DFT results

crystal & space group & case & method & remark & result \\
\hline
ZnHf$_{2}$C & P6$_{3}$/mmc & (10$\bar{1}$0) facet, 11.2 Å thin film & DFT-PBEsol & - & surface energy γ 2.2 J m-2 \\
Pd$_{2}$LaGeSb & Cmme & - & DFT-r2SCAN & - & unit-cell parameter a 6.362 Å; cell parameter along the b axis 6.370 Å; unit-cell parameter c 10.41 Å \\
SrPdNiAl5 & Imm2 & (100) surface, 10.1 Å film & DFT-PBEsol & - & near-Fermi-level density of states (DOS, window half-width ≈ 0.2 eV) 0.567 states/eV per atom \\
HfSc$_{2}$Mg & R$\bar{3}$m & - & DFT-PBEsol & - & volume per atom 23 Å3/atom \\
Au$_{4}$MgCa$_{2}$Sr & R$\bar{3}$m & (10$\bar{1}$0) facet, 4.3 Å thin film & DFT-HSE06 & - & vacuum work function 2.6 eV \\
CaHgI2 & R-3m & - & HSEsol & - & calculated VBM–CBM gap 4.2 eV \\
FeRu$_{2}$Nb & P4/mmm & - & DFT-r2SCAN & - & incompressibility 234 GPa \\
TaIr8 & I4/mmm & (100) surface, 8.2 Å film & MS-PBEl & - & vacuum work function 4.7 eV \\
Pt$_{6}$CoFe & Fm$\bar{3}$m & - & DFT-r2SCAN & - & volume per atom 15 Å3/atom \\
InMgSrBa & F$\bar{4}$3m & Ag$_\text{Mg}$ defect, 1 of 8 replaced & DFT-PBEsol & doubtful & energy of substitution -0.1 eV \\
6H-ZnS & P63mc & Ge substituting for S (site 1 of 3), 1 in 24 & r2SCAN+D3(BJ) & - & energy of substitution 4.6 eV \\
AlV$_{3}$ & Cmmm & neutral Vac$_\text{V}$ defect (next to 14 V), periodic cell with 36 atoms & DFT-PBEsol & - & near-Fermi-level density of states (DOS, window half-width ≈ 0.4 eV) 1.157 states/eV per atom \\
Al$_{5}$Ni$_{4}$Ru & P4/m & neutral V$_\text{Al}$ defect (8-fold site), periodic cell with 30 atoms & DFT-HSE06 & - & near-Fermi-level density of states (DOS, window half-width ≈ 0.4 eV) 0.339 states/eV per atom \\
AlVO4 & Cmcm & - & DFT-HSE06 & - & calculated VBM–CBM gap 4.8 eV \\
3R-copper indium oxide & - & Er substituting for In, on 1 of 7 sublattice sites & r2SCAN0 & - & total magnetization of the cell 3 μ_B; largest atomic spin magnetic moment 2.979 μ_B \\
Sn$_{2}$Pb$_{3}$S$_{3}$Te$_{2}$ & Cm & P$_\text{S}$ defect (next to 5 Pb and 1 Sn), 1 of 9 replaced & DFT-PBEsol & - & calculated energy separation between the highest filled and lowest empty states 0.000 eV; calculated widest DOS gap near the Fermi level E$_{F}$ 0.319 eV \\
PtU & Cmcm & (001) facet, 4.0 Å thin film & PBEsol+SOC & - & net magnetic moment μ 0.9 μB/atom \\
rock salt SrS & - & neutral H$_\text{i}$ defect, supercell size: 32 atoms, chemical potential limit: S-rich & r2SCAN+D3(BJ)-ATM & - & formation enthalpy 2.0 eV \\
ScSi$_{2}$TaO$_{8}$ & I$\bar{4}$ & neutral Ta$_\text{Si}$ defect (site 1 of 2), periodic cell with 24 atoms & DFT-r2SCAN & - & total magnetization of the cell 1 μ_B; largest atomic spin magnetic moment 0.262 μ_B \\
ZnZr$_{4}$Hf & P4/mmm & - & MACE-MPA-0 (machine-learned potential) & - & lowest zone-center optical phonon frequency (negative if imaginary) 59.88 1/cm \\
Ni$_{3}$PdLa$_{2}$As$_{4}$ & P$\bar{4}$m2 & neutral Pd$_\text{Ni}$ defect (4-fold site), 30 atoms per supercell, pure elements as reference & r2SCAN+rVV10 & doubtful: it includes the strain energy of another functional's geometry & formation enthalpy -0.7 eV \\
Pt$_{4}$CaSi$_{2}$ & P4$_{2}$/mnm & neutral Si$_\text{i}$ defect, periodic cell with 28 atoms & AM05 & - & near-Fermi-level density of states (DOS, window half-width ≈ 0.4 eV) 0.355 states/eV per atom \\
HgCd$_{2}$S$_{3}$ & P3m1 & (11$\bar{2}$0) facet, 8.3 Å thin film & PET-OMAD-S (machine-learned potential) & - & surface energy γ 0.3 J m-2 \\
AgPdZr & P6$_{3}$/mmc & (11$\bar{2}$0) facet, 9.4 Å thin film & DFT-r2SCAN & - & mean distance to the closest neighbouring atom 2.697 Å; vertical distance between the film's topmost and bottommost nuclei 7.128 Å; shortest interatomic distance 2.653 Å \\